Calculated properties

compound, case, method, remark, result
Si(111) with a monolayer of H (one on each outermost Si atom), "etch step (*Si)GeBr3 + HBr(g) → *SiH + GeBr4(g) (HBr breaking the last Ge-Si back bond), 1.15 nm² cell", transition-state theory on HSE06-D3(BJ)//r2SCAN+rVV10 with a ωB97M-V cluster correction, r2SCAN+rVV10 missed its lab check on barriers, log10 of the elementary-step rate per free surface site in s⁻¹ from the gas at p = 1 Torr and T = 25 °C -36.2; log10 of the elementary-step rate per free surface site in s⁻¹ from the gas at p = 1 Torr and T = 250 °C -19.4; log10 of the elementary-step rate per free surface site in s⁻¹ from the gas at p = 1 Torr and T = 600 °C -10.3; log10 of the rate constant in s⁻¹ for reaction from the adsorbed state at 25 °C -30.8; log10 of the rate constant in s⁻¹ for reaction from the adsorbed state at 250 °C -12.4; log10 of the rate constant in s⁻¹ for reaction from the adsorbed state at 600 °C -2.6
α-cristobalite SiO2(101) with 4.9 single silanols per nm², "reaction O-Cu(dmap)* + H2O → O-Cu(OH)* + Hdmap (co-reactant's ligand exchange; following O-H* + Cu(dmap)2 → O-Cu(dmap)* + Hdmap; the grafted Cu is bonded to one O and one OH of the surface; dmap = 1-dimethylamino-2-propoxo), 1.63 nm² cell", transition-state theory on HSE06-D3(BJ)//r2SCAN+rVV10 with a ωB97M-V cluster correction, r2SCAN+rVV10 missed its lab check on barriers; the products lie above the transition state; the reference surface relaxed to a lower form, "common logarithm of the barrier-crossing frequency per free site, in s⁻¹, from the gas at 1 Torr and 100 °C -2.1; common logarithm of the barrier-crossing frequency per free site, in s⁻¹, from the gas at 1 Torr and 200 °C -1.3; common logarithm of the barrier-crossing frequency per free site, in s⁻¹, from the gas at 1 Torr and 300 °C -0.7; common logarithm of the barrier-crossing frequency per free site, in s⁻¹, from the gas at 1 Torr and 400 °C -0.3; log10 of the rate constant in s⁻¹ from the adsorbed state at 100 °C 0.3; log10 of the rate constant in s⁻¹ from the adsorbed state at 200 °C 2.9"